[r2SCAN+rVV10] dimerized Si(100)-(2×1) with one terminal Si-Cl bond per dimer atom, etch step (*Si)2(*SiCl)SiCl + CF2(g) → (*Si)(*SiCl)SiCl-CF2-*Si (CF2 inserting into the Si-Si back bond), 1.18 nm² cell (remark: this method missed its lab check on barriers): activation energy from the adsorbed state = 0.27 eV, transition-state energy relative to the separated reactants = 0.16 eV, reverse barrier = 1.66 eV, overall activation energy (maximum energy increase from any state to any subsequent state) = 0.27 eV
[rev-vdW-DF2//r2SCAN+rVV10] SiOCH model surface of methylated a-SiO2 (2.8 Si-CH3/nm², 1.4 OH/nm²), reaction O-H* + RuCpEt(CO)2 → O-Ru(C5H5)(CO)2* + C2H6 (RuCpEt(CO)2 = dicarbonyl(cyclopentadienyl)(ethyl)ruthenium), 1.45 nm² cell (remark: r2SCAN+rVV10 missed its lab check on barriers; a lower path may exist; one patch of a glass that a learned potential made; the slab may have a lower form): activation barrier from the adsorbed state = 1.54 eV, transition-state energy relative to the separated reactants = 0.84 eV